Simulation summary

When a neutral N vacancy defect in hexagonal Ti4AlN3 in P6_3/mmc (N-rich growth conditions) is calculated with r²SCAN, the E_f is 3.47 eV.